First-principles data

Compound	Case	Theory	Remark	Harmonic freq. (intensity-weighted avg.) [cm-1]
α-cristobalite SiO2(101) with 4.9 single silanols per nm²	band of the antisymmetric C-H stretch of CH3 bonded to C (2 modes per cell) at the reacting site after the step O-H* + SiMe3(OEt) → O-SiMe2(OEt)* + CH4, 1.6 nm² cell	PBEsol	such values missed their lab check in r2SCAN+rVV10; the product may have lower forms	3044